Simulation summary

Fe₃LaO₄ (space group Pm-3n); HSE06; calculated band-gap energy: 0.0 eV